Calculated properties

Q: What does ωB97M-V//r2SCAN+rVV10 with a CCSD(T) cluster correction give for the reaction O-SiH2(NHtBu)* + NH3 → O-SiH2(NH2)* + tBuNH2 (co-reactant's ligand exchange; following O-H* + SiH2(NHtBu)2 → O-SiH2(NHtBu)* + tBuNH2; the grafted Si is bonded to one O of the surface) on α-cristobalite SiO2(101) with single silanols (one OH per surface Si) at 4.9 per nm² (1.63 nm² supercell) (remark: not checked against measurements)?
A: The E_ads of the unreacted molecule (negative = bound) is -0.61 eV and the energy of the separated products relative to the separated reactants is 0.44 eV.

Task: estimate the r2SCAN+rVV10 result for the reaction SiHCl3(g) → SiCl3* + H* (dissociative adsorption) at neighbouring atoms of two dimers in one row (bare Si and bare Si) on clean Si(001) 2×1 (2.36 nm² supercell) (remark: not checked against measurements).
Answer: E_ads of the unreacted molecule (negative = bound) -0.41 eV